Computed values

| Compound | Symmetry | System | Method | Result |
|---|---|---|---|---|
| Co6GeSi5 | Pmm2, no. 25 | - | GGA-PBEsol | longest center-to-vertex distance in the Ge coordination polyhedron 2.735 Å |
| SiGeP2O | P2_1, no. 4 | ε_biax = +1% in the (010) plane | r²SCAN | longest center-to-vertex distance in the Ge coordination polyhedron 1.829 Å; lattice strain perpendicular to the (010) planes -0.112 % |
| Ge3Si2C7 | Cm | -1.2% biaxial strain in the (100) plane | GGA-PBE | longest center-to-vertex distance in the Ge coordination polyhedron 2.647 Å; lattice strain perpendicular to the (100) planes 0.078 % |
| TiGeSi2N4O2 | P1, no. 1 | - | GGA-PBE | longest center-to-vertex distance in the Ge coordination polyhedron 1.857 Å |
| ordered Ge0.5Si0.5O2 | P2/c, no. 13 | ε_biax = +2% in the (001) plane | GGA-PBE | longest center-to-vertex distance in the Ge coordination polyhedron 2.029 Å; lattice strain perpendicular to the (001) planes -1.149 % |
| HfPtGe2 | Pmn2_1, no. 31 | ε_biax = -2% in the (001) plane | r²SCAN | longest center-to-vertex distance in the Ge coordination polyhedron 2.773 Å; lattice strain perpendicular to the (001) planes 2.164 % |
| PtNi3Ge4 | Pmc2_1, no. 26 | +3% [100] uniaxial strain | LDA | longest center-to-vertex distance in the Ge coordination polyhedron 2.973 Å; strain averaged over the two transverse directions -1.113 % |
| Pt3Zn3Ge2 | Pm | -1.6% biaxial strain in the (001) plane | GGA-PBEsol | longest center-to-vertex distance in the Ge coordination polyhedron 2.698 Å; lattice strain perpendicular to the (001) planes 2.867 % |
| SnSi3Ge4 | Amm2 | - | GGA-PBEsol | longest center-to-vertex distance in the Ge coordination polyhedron 2.579 Å |
| TiGeO4 | Pmmm, no. 47 | +2% [100] uniaxial strain | GGA-PBE | longest center-to-vertex distance in the Ge coordination polyhedron 1.974 Å; strain averaged over the two transverse directions -0.689 % |
| SnGeSi2O8 | Imm2, no. 44 | +1.5% [010] uniaxial strain | r²SCAN | longest center-to-vertex distance in the Ge coordination polyhedron 1.926 Å; strain averaged over the two transverse directions -0.129 % |
| ordered Ge0.375Si0.625 | Pmm2, no. 25 | ε_biax = +4.5% in the (001) plane | GGA-PBEsol | longest center-to-vertex distance in the Ge coordination polyhedron 2.458 Å; lattice strain perpendicular to the (001) planes -3.764 % |
| WMoGeSi3 | Cm, no. 8 | +1.5% [100] uniaxial strain | GGA-PBEsol | longest center-to-vertex distance in the Ge coordination polyhedron 2.689 Å; strain averaged over the two transverse directions -0.253 % |
| Y2GeSiO7 | Cm | -1.5% biaxial strain in the (010) plane | GGA-PBE | longest center-to-vertex distance in the Ge coordination polyhedron 1.761 Å; lattice strain perpendicular to the (010) planes 1.670 % |
| Zn2SnGeN4 | Pc, no. 7 | -2% [100] uniaxial strain | GGA-PBEsol | longest center-to-vertex distance in the Ge coordination polyhedron 1.898 Å; strain averaged over the two transverse directions 0.500 % |
| Pt3PdGe2Si2 | Pm, no. 6 | +0.8% [001] uniaxial strain | r²SCAN | longest center-to-vertex distance in the Ge coordination polyhedron 2.952 Å; strain averaged over the two transverse directions -0.272 % |
| Ge4SSe2Te | Pm, no. 6 | +2.4% [100] uniaxial strain | rev-vdW-DF2 | longest center-to-vertex distance in the Ge coordination polyhedron 2.618 Å; strain averaged over the two transverse directions -0.721 % |
| Ti3GeO8 | Pm | +1% uniaxial strain along [010] | GGA-PBEsol | longest center-to-vertex distance in the Ge coordination polyhedron 1.927 Å; strain averaged over the two transverse directions 0.260 % |
| ordered Ge0.25Si0.75O2 | C2/m, no. 12 | ε_biax = +0.75% in the (010) plane | GGA-PBE | longest center-to-vertex distance in the Ge coordination polyhedron 1.945 Å |
| W3GeSi5 | Fmm2, no. 42 | ε_biax = +3% in the (001) plane | GGA-PBEsol | longest center-to-vertex distance in the Ge coordination polyhedron 2.721 Å; lattice strain perpendicular to the (001) planes -0.988 % |
| Pd5NiGe3 | Amm2 | - | GGA-PBEsol | longest center-to-vertex distance in the Ge coordination polyhedron 2.765 Å |
| ordered NiGe0.5Si0.5 | P2_1/m, no. 11 | ε_biax = +1.6% in the (100) plane | GGA-PBEsol | longest center-to-vertex distance in the Ge coordination polyhedron 2.799 Å; lattice strain perpendicular to the (100) planes -1.410 % |
| SnGeO4 | P21/c | +1.5% biaxial strain in the (100) plane | GGA-PBE | longest center-to-vertex distance in the Ge coordination polyhedron 2.022 Å; lattice strain perpendicular to the (100) planes -0.989 % |
| ordered Sn0.4375Ge0.1875Si0.375 | Pm, no. 6 | ε_biax = +1.5% in the (010) plane | r²SCAN | longest center-to-vertex distance in the Ge coordination polyhedron 2.728 Å; lattice strain perpendicular to the (010) planes -0.905 % |
| ordered NiGe0.25Si0.75 | P2_1, no. 4 | external pressure of 2 GPa | GGA-PBEsol | longest center-to-vertex distance in the Ge coordination polyhedron 2.710 Å; ΔV/V -1.104 % |
| ordered Ge0.75Si0.25 | Pmn2_1, no. 31 | - | GGA-PBEsol | longest center-to-vertex distance in the Ge coordination polyhedron 2.470 Å |
| PtNiGe2 | P21/m | -0.5% biaxial strain in the (001) plane | GGA-PBE | longest center-to-vertex distance in the Ge coordination polyhedron 2.850 Å; lattice strain perpendicular to the (001) planes 0.576 % |
| SnGe2SeTe2 | Imm2, no. 44 | ε_biax = +1.2% in the (001) plane | GGA-PBE | longest center-to-vertex distance in the Ge coordination polyhedron 3.329 Å; lattice strain perpendicular to the (001) planes -0.837 % |
| LaPt2GeSn | Pmm2 | - | GGA-PBEsol | longest center-to-vertex distance in the Ge coordination polyhedron 2.609 Å |
| CoCuGe2 | Pmn2_1, no. 31 | ε_biax = -1% in the (100) plane | GGA-PBEsol | longest center-to-vertex distance in the Ge coordination polyhedron 2.842 Å; lattice strain perpendicular to the (100) planes 1.362 % |
| ordered Ge1.5Si1.5N4 | Imm2, no. 44 | ε_biax = +1% in the (001) plane | GGA-PBE | longest center-to-vertex distance in the Ge coordination polyhedron 2.010 Å; lattice strain perpendicular to the (001) planes -0.760 % |
| GeSi3 | P2/m | +1.6% biaxial strain in the (001) plane | GGA-PBEsol | longest center-to-vertex distance in the Ge coordination polyhedron 2.450 Å; lattice strain perpendicular to the (001) planes -0.776 % |